[PBEsol] Nb₆Co₇ μ phase, +1% equibiaxial strain in (0001): (0001) out-of-plane strain = -0.731 %
[PBE] Li₆PBi (P6̄m2), -1.5% equibiaxial strain in (0001): (0001) out-of-plane strain = 0.108 %
[PBEsol] Li₂TaNbO₆ (R3), -1% equibiaxial strain in (0001): (0001) out-of-plane strain = 0.354 %
[PBE] CoAgAl (P3m1), +2.4% equibiaxial strain in (0001): (0001) out-of-plane strain = -1.728 %
[rev-vdW-DF2] HfPtSe₄ (P3̄m1), -1.5% equibiaxial strain in (0001): (0001) out-of-plane strain = 1.426 %
[PBE+D3(BJ)] Mo3VS4Se4 (P3m1), +1% biaxial strain in the (0001) plane: (0001) out-of-plane strain = -0.379 %
[PBE+D3(BJ)] NiO₂ (R3̄m), +2.4% equibiaxial strain in (0001): (0001) out-of-plane strain = -1.412 %
[PBE] MgCu₂VO₄ (P6̄m2), -1.5% equibiaxial strain in (0001) (remark: doubtful): (0001) out-of-plane strain = 1.745 %